rev-vdW-DF2 predicts that strontium bismuth oxide (SrBi2O4) (C2/m, #12) (1 GPa) (remark: doubtful) has a directionally averaged hole effective mass (harmonic mean) of 1.993 m0.

TASK predicts that Ag2InGaO4 (P-3m1) (remark: doubtful) has a directionally averaged hole effective mass (harmonic mean) of 1.246 m0.

r2SCAN+D3(BJ) gives C3H9ClSn (P21/m) (remark: doubtful) a directionally averaged hole effective mass (harmonic mean) of 3.147 m0.

GLLB-SC predicts that hafnium(IV) oxide (HfO2) (P42/nmc, #137) (ε_[110] = -1.6%, uniaxial) (remark: doubtful) has a directionally averaged hole effective mass (harmonic mean) of 1.391 m0.

HSE06+D3(BJ) predicts that C6H12N2S4 (P-1, #2) (remark: doubtful) has a directionally averaged hole effective mass (harmonic mean) of 2.321 m0.

N12 predicts that CsKNa2Cd4P4 (I4mm) (remark: doubtful) has a directionally averaged hole effective mass (harmonic mean) of 0.575 m0.

revTPSS gives Sr3HfZrO7 (I4mm) a directionally averaged hole effective mass (harmonic mean) of 1.354 m0.

r²SCAN gives zinc mercury vanadium oxide (ZnHgV2O7) (C2, #5) (33% unlike-species pairs, C2 ordering) a directionally averaged hole effective mass (harmonic mean) of 2.293 m0, a median energy of optical transitions of 5.849 eV and a relative energy taking the C2 atomic ordering with 100% unlike-species pairs as zero of 30.29 meV atom⁻¹.